When gaseous Ga(OH)(Me-amd)2 (name: bis(N,N'-dimethylacetamidinato)(hydroxo)gallium) is calculated with ωB97X-D3(BJ), the net Hirshfeld charge on the Ga atom is 0.52 e, the net Hirshfeld charge of the hydroxide ligand is -0.30 e, the least positive Hirshfeld charge on one N,N'-dimethylacetamidinato ligand is -0.12 e and the most positive Hirshfeld charge on one N,N'-dimethylacetamidinato ligand is -0.10 e.